{"formula": "Ta2VRu5", "sg": "Pbam", "xc": "r2SCAN", "computed energy gap [eV]": 0.0}
{"formula": "ScAgTe2 (11-20)", "sg": "R3m", "case": "film 6.3 angstroms in thickness", "xc": "HSE06", "computed energy gap [eV]": 1.7}
{"formula": "PdNi5 (10-10)", "sg": "P-3m1", "case": "film 8.8 angstroms in thickness", "xc": "HSE06", "computed energy gap [eV]": 0.0}
{"formula": "Lu3In3Te2Se4", "sg": "P1", "xc": "HSE06", "computed energy gap [eV]": 1.3}
{"formula": "MnNi4Ge (100)", "sg": "C2/m", "case": "film 15.0 angstroms in thickness", "xc": "HSEsol", "computed energy gap [eV]": 0.0}
{"formula": "Al2O3 (010)", "sg": "P21/c", "case": "film 18.0 angstroms in thickness", "xc": "HSE12s", "computed energy gap [eV]": 5.2, "experimental value": "bulk Al2O3 (phase not stated): band gap 9.0 eV"}
{"formula": "U2S3OCl4", "sg": "R3m", "xc": "r2SCAN+D3(BJ)", "computed energy gap [eV]": 1.0}
{"formula": "Ti2Ru3Sb2 (11-20)", "sg": "R3m", "case": "film 6.5 angstroms in thickness", "xc": "N12", "computed energy gap [eV]": 0.0}
{"formula": "Ti4AlSb (110)", "sg": "C2/m", "case": "film 10.2 angstroms in thickness", "xc": "HSE06", "computed energy gap [eV]": 0.0}
{"formula": "Cr3Sn", "sg": "Pm-3n", "xc": "HISS", "computed energy gap [eV]": 0.0}
{"formula": "BaZn (110)", "sg": "Pm-3m", "case": "film 11.3 angstroms in thickness", "xc": "PBEsol", "computed energy gap [eV]": 0.0}
{"formula": "V3W3Cr2", "case": "(010) film, about 8 Å thick ({110} on the underlying tetragonal axes), with Ta for the outermost V", "xc": "HSE12s", "computed energy gap [eV]": 0.0}
{"formula": "ordered CdS0.6Se0.4", "sg": "Immm", "xc": "r2SCAN+SOC", "computed energy gap [eV]": 0.2}
{"formula": "CaAg2Ga2", "sg": "P4/nmm", "case": "(100) surface, 8.6 Å film", "xc": "HSE06", "computed energy gap [eV]": 0.0}
{"formula": "Ba3Ge4 (010)", "sg": "Immm", "case": "film 5.0 angstroms in thickness", "xc": "HSE06", "computed energy gap [eV]": 0.0}
{"formula": "CaAuGa (001)", "sg": "C2/m", "case": "film 10.7 angstroms in thickness", "xc": "r2SCAN", "computed energy gap [eV]": 0.0}
{"formula": "AuAg8", "sg": "I4/mmm", "case": "(100) surface, 12.9 Å film", "xc": "r2SCAN", "computed energy gap [eV]": 0.0}
{"formula": "Tl2ZrSe3", "sg": "P21/m", "xc": "r2SCAN", "computed energy gap [eV]": 0.7}
{"formula": "MoNiAu2", "sg": "P4mm", "xc": "HSE12", "computed energy gap [eV]": 0.0}
{"formula": "D019 MoIr3 (10-10)", "case": "film 14.2 angstroms in thickness", "xc": "HSE06", "computed energy gap [eV]": 0.0}
{"formula": "ScSb3Se4Te2", "sg": "Pm", "case": "sheet, 1-layer slab", "xc": "rVV10", "computed energy gap [eV]": 0.9}
{"formula": "ordered CuAl0.5Ga0.5SeTe", "sg": "C2", "xc": "evGW@r2SCAN", "computed energy gap [eV]": 1.3}
{"formula": "Sc2Ni2In", "case": "(100) film, ≈7-Å-thick layer with the outermost Ni substituted by Pd, indices in the ordered crystal's lattice basis", "xc": "r2SCAN", "computed energy gap [eV]": 0.0}
{"formula": "Nb3W2Mo4", "sg": "P-3m1", "case": "(10-10) surface, 15.5 Å film", "xc": "HISS", "computed energy gap [eV]": 0.0}